Calculated properties

Compound; Space group; System; Functional; Remark; Isotropic ¹¹⁹Sn hyperfine coupling a [MHz]; Axial ¹¹⁹Sn hyperfine coupling b (A∥ = a + 2b) [MHz]
rutile tin dioxide; -; substitutional aluminum impurity at the tin site, charge 0, spin 1/2, about C2v symmetry, nucleus: Sn with 6 O at 2.06 to 2.09 Å, 4.14 Å from the atom with the most spin, mean of 4 alike; HSE06 hybrid DFT; the isotropic part lacks core polarization; 11.7; -0.39
monoclinic hafnium oxide; P21/c; hydrogen–tin defect pair (H_i–Sn_Hf), charge 0, spin 1/2, about C1 symmetry, nucleus: Sn with 6 O at 2.05 to 2.34 Å, part of the defect and with the most spin; PBEsol on HSE06 geometries; "this charge is never the stable one; the isotropic part lacks core polarization"; -23181; -53.8
silicon; -; tin–indium defect pair (Sn_Si–In_Si), charge 0, spin 1/2, about C3v symmetry, nucleus: Sn with 3 Si at 2.52 Å and 1 In at 2.80 Å, part of the defect and with the most spin; HSE06 hybrid DFT; the isotropic part lacks core polarization; -166; -283
disilicon dinitride oxide; Cmc21; substitutional tin impurity at the silicon site, charge -1, spin 1/2, about C1 symmetry, nucleus: Sn with 1 O at 2.02 Å and 3 N at 2.05 to 2.11 Å, part of the defect and with the most spin; r²SCAN on HSE06 geometries; "this charge is never the stable one; the isotropic part lacks core polarization"; -13761; -180
zinc oxide; -; substitutional tin impurity at the zinc site, charge +1, spin 1/2, about C3v symmetry, nucleus: Sn with 4 O at 2.01 to 2.02 Å, part of the defect and with the most spin; PBEsol on HSE06 geometries; "probably depends on the cell's size; the isotropic part lacks core polarization"; -5030; -0.16
gallium nitride; -; vacancy–tin defect pair (v_Ga–Sn_Ga), charge -1, spin 1/2, about C1 symmetry, nucleus: Sn with 4 N at 1.96 to 2.11 Å, part of the defect, 4.63 Å from the atom with the most spin; HSE06 hybrid DFT; the isotropic part lacks core polarization; 7.95; -0.38
quartz (silica); P3221; tin–boron defect pair (Sn_Si–B_Si), charge 0, spin 1/2, about C1 symmetry, nucleus: Sn with 4 O at 1.90 to 1.97 Å, part of the defect, 1.97 Å from the atom with the most spin; r²SCAN on HSE06 geometries; the isotropic part lacks core polarization; 265; -8.73
IGZO; P2/m; tin–nitrogen defect pair (Sn_Ga–N_O), Ga and Zn ordered in rows, charge +1, spin 1/2, on the O site with 2 Ga and 2 Zn at a mean 2.03 Å, about C1 symmetry, nucleus: Sn with 4 O at 1.96 to 2.14 Å and 1 N at 2.03 Å, part of the defect, 2.03 Å from the atom with the most spin; r²SCAN on HSE06 geometries; the isotropic part lacks core polarization; 405; 11.3